Formula; Space group; System; Method; Speed of sound (shear waves, polycrystal) [km/s]; Debye characteristic temperature from elastic data [K]
Mg₂Pd₂TeSeO₁₂; C2, no. 5; -; DFT (PBEsol); 3.453; 516.3
BeCd2SSe2; Imm2; -; DFT (r2SCAN); 2.081; 243.4
Ca₃Ni₇SiGe; R3̄m, no. 166; R3̄m configuration, 100% heteroatomic pairs; PET-OMat-S (machine-learned potential); 2.932; 393.1
Cu2Ga2SeTe3; Cm; -; PET-MAD-S 1.6 (machine-learned potential); 2.039; 228.8
FeIr₄Mg₃; P4/mmm, no. 123; -; DFT (PBEsol); 2.620; 360.1
ordered Cs₁.₅K₀.₅AgP; Pm, no. 6; -; DFT (PBEsol); 1.317; 138.5
Ba₆Au₃Sb₂As; C2/c, no. 15; -; PET-OMat-S (machine-learned potential); 1.474; 149.8
Sr₆AgPt; P3, no. 143; -; PET-OMat-S (machine-learned potential); 1.629; 151.4
Fe₇InCN; P4₂/mmc, no. 131; -; MACE-MPA-0 (machine-learned potential); 3.346; 497.3
MgAgInSe₂S; P1, no. 1; P1 configuration, 56% heteroatomic pairs; MACE-MPA-0 (machine-learned potential); 1.730; 193.0
HgBe₃S₃Se; Pmm2, no. 25; -; DFT (r2SCAN); 3.012; 383.7
ordered AlAs₀.₇₅Sb₀.₂₅; P4̄m2, no. 115; -; DFT (PBEsol); 3.051; 348.5
Ga₂GeTe; Aem2, no. 39; -; MACE-MPA-0 (machine-learned potential); 1.917; 211.6
ScIrFeB₂; I4̄m2, no. 119; -; DFT (r2SCAN); 3.558; 523.5
TaAu₂; Immm, no. 71; -; hybrid DFT (HSE06); 2.006; 260.3
ZrTa₂Fe₃; P4/mmm, no. 123; -; DFT (r2SCAN); 2.581; 348.5